Crystal & Symmetry & System & Functional & Remark & Shortest distance from Pt to the nearest Pt [Å] & Shortest distance from Pt to the nearest Si [Å] & Shortest distance from Si to the nearest Si [Å] \\
\hline
PtSi (platinum silicide) & #62 & randomly distributed substitutional Si on Pt sites, 12% of Pt sites, equivalent to 6.0 per 100 total lattice sites & PBEsol & the perfect host distorts too; many defects may have changed form on relaxing & 2.73 & 2.34 & 2.28 \\